Simulation summary

Stillinger-Weber (force field) gives CdZnSSe (Cm, monoclinic) (at 1 GPa) a V/N of 23.4 Å^3/atom.

HSE12 gives CuYTe₂ (Cm, monoclinic) a V/N of 28.6 Å^3/atom.